rev-vdW-DF2//r²SCAN+rVV10 predicts that SiMe3(NEt2) adsorbed on amorphous SiO2 with 4.1 Si-CH3 per nm² (coverage 0.69 per nm², intact) (remark: not checked against measurements; one small patch, and a learned potential made the glass) has an adsorption energy (negative if bound) of -0.55 eV. HSE06-D3//r²SCAN+rVV10 gives Cl2 adsorbed on fluorinated monoclinic HfO2(-111), with 18.3 F per nm² (coverage 0.76 per nm², intact) (remark: not checked against measurements; the surface is metastable, as it has a lower form) an adsorption energy (negative if bound) of -0.37 eV.